Simulation summary

rev-vdW-DF2 predicts that the reaction Ru(PhEt)(chd)* → Ru(cyclo[C(CHCH3)CHCHCHCHCH])(chd)* + H* on Ru(0001) precovered with 7.5 NH per nm² (1.59 nm² cell, PhEt: ethylbenzene, chd: 1,3-cyclohexadiene) (remark: this method missed its lab check on clean surfaces' barriers) has an activation barrier from the adsorbed reactant of 0.54 eV.
optB88-vdW//rev-vdW-DF2 predicts that Mo(PF₂)₂(PF₃)₂* → Mo(PF₂)(PF₃)₂* + PF₂* on Mo(110) (remark: the same calculation in rev-vdW-DF2 missed its lab check; an earlier saddle may be higher) has an activation barrier from the adsorbed reactant of 0.55 eV.
RPBE//rev-vdW-DF2 predicts that the reaction Zn(C2H5)2* → Zn(C2H5)* + C2H5* on Rh(111) precovered with 6.0 Cl per nm² (1.01 nm² cell) (remark: the reactant is unbound in this method, so this means little) has an activation barrier from the adsorbed reactant of 0.16 eV.
RPBE//rev-vdW-DF2 predicts that the decomposition of chemisorbed or physisorbed Al(CH₂CHCH₂)I to surface-bound Al(CH₂CHCH₂) and I on Al/Ni-terminated NiAl(110) (remark: only an estimate, as no saddle converged) has an activation barrier from the adsorbed reactant of 0.07 eV.
rev-vdW-DF2 predicts that the decomposition of adsorbed cyclo[CH(SiI)CHCHCHCH] to adsorbed cyclo[CH(Si)CHCHCHCH] and adsorbed I on Si-terminated tetragonal MoSi₂(112) (remark: this method missed its lab check; close to its periodic image, so may depend on the cell's size; the saddle is mainly another motion than the bond's breaking) has an activation barrier from the adsorbed reactant of 0.56 eV.
optB88-vdW//rev-vdW-DF2 gives the reaction TaH(CH3)3Cl* → Ta(CH3)3Cl* + H* on Al-terminated Al3Ta(110) (remark: the same calculation in rev-vdW-DF2 missed its lab check) an activation barrier from the adsorbed reactant of 0.58 eV.
r2SCAN+rVV10//rev-vdW-DF2 gives the carbon-depositing step CCHCHC* → CHCHC* + C* on the (111) face of iridium (remark: the same calculation in rev-vdW-DF2 missed its lab check) an activation barrier from the adsorbed reactant of 1.69 eV.
RPBE//rev-vdW-DF2 predicts that Al–ligand bond scission in Al(CH₃CH(CH₂)CH₃)I* yielding AlI* and CH₃CH(CH₂)CH₃* on the Al/Sc-terminated (111) surface of Al₃Sc has an activation barrier from the adsorbed reactant of 1.24 eV.